DFT results

Task: estimate the RPBE result for Cd$_4$SO$_3$ in Pm-3m, no. 221 (remark: doubtful: the cell and its end members may not have kept one structure).
Answer: energy relative to the composition-weighted average of CdO and CdS in their Fm-3m forms 128.5 meV/atom

Q: What does DFT-LDA give for Cd$_2$SO in P4/mmm, no. 123 (remark: doubtful: it includes the strain energy of another functional's geometry)?
A: The energy relative to the composition-weighted average of CdO and CdS in their Fm-3m forms is 184.6 meV/atom.